Computed values

When In₂AlGaN₄ in Pc, #7 is calculated with DFT-r2SCAN, the static k value is 10.8.